Simulation summary

According to LAK on r2SCAN geometries, a Zn atom (bonded to 5 O at 2.00 to 2.11 Å) in amorphous Ga-Zn oxide (Ga:Zn = 1:5) (defect-free, quenched sample 3) (remark: such values missed their lab check; a learned potential made the glass) has a ⁶⁷Zn C_Q of 11.0 MHz.